DFT results

Pt2InSi2 [C2/m, #12]
functional: LDA
remark: doubtful: it includes the strain energy of another functional's geometry
ΔEf: -0.53 eV atom⁻¹

anti-PbCl2-type dirubidium telluride
functional: PET-OMat-S+D3(BJ) (machine-learned potential)
ΔEf: -1.01 eV atom⁻¹

Sn4NiRu [R-3m, #166]
functional: r2SCAN
ΔEf: -0.11 eV atom⁻¹

PtNi3As8 [R-3, #148]
functional: SevenNet-l3i5 (machine-learned potential)
ΔEf: -0.33 eV atom⁻¹

Y4SbP2Se [P2/m, #10]
functional: PBEsol
ΔEf: -1.65 eV atom⁻¹

Zn2BaSi [R-3m, #166]
functional: LDA
ΔEf: -0.19 eV atom⁻¹

Cu3AgSi2Se6 [P1]
functional: HSE06
ΔEf: -0.40 eV atom⁻¹

Ag2ZnGeTe2Se2 [P1]
functional: r2SCAN
ΔEf: -0.30 eV atom⁻¹

Zn3Cd2MgS6 [P3m1, #156]
functional: PBEsol
ΔEf: -0.84 eV atom⁻¹

Mg4LaGe3 [P4/mmm, #123]
functional: LDA
ΔEf: -0.45 eV atom⁻¹

Hf4Sc [I4/m, #87]
functional: rev-vdW-DF2
ΔEf: 0.07 eV atom⁻¹

TaCuPtPd [I-4m2]
functional: optPBE-vdW
ΔEf: -0.36 eV atom⁻¹

AgPtZn2 [P4/mmm, #123]
functional: PBEsol
ΔEf: -0.30 eV atom⁻¹

InB2NSb2 [Cm, #8]
functional: HSE06
ΔEf: 0.24 eV atom⁻¹

ZrMoS3Te [P3m1]
functional: PBEsol
remark: doubtful: it includes the strain energy of another functional's geometry
ΔEf: -0.93 eV atom⁻¹

Cu2BeGeTe2Se2 [C2, #5]
functional: PBEsol+D3(BJ)
remark: doubtful: it includes the strain energy of another functional's geometry
ΔEf: -0.14 eV atom⁻¹